Simulation summary

r2SCAN predicts that the (100) facet of Cu$_{5}$Ni (C2/m, monoclinic) (4.1 Å film) (remark: doubtful) has a work function of 4.84 eV.

r2SCAN gives the (10-10) surface of C14 ZrAl2 (P63/mmc) (13.7 Å film) a work function of 3.82 eV.

PBE gives a two-dimensional crystal of NbSSe (P3m1, trigonal) (4 layers) (remark: doubtful) a work function of 4.91 eV.

r2SCAN gives the (11$\bar{2}$0) facet of CrNaSe$_{2}$ (R$\bar{3}$m, rhombohedral) (5.6 Å film) a work function of 4.35 eV.